First-principles data

Q: What does PBEsol on HSE06 geometries give for a substitutional Cl impurity at the O site in C-type yttrium oxide (q = -1, S = 1, approximate C1 symmetry)?
A: The summed spin population Σρ(Cl) is 0.02 electrons, the summed spin population Σρ(O) is 0.70 electrons and the summed spin population Σρ(Y) is 1.29 electrons.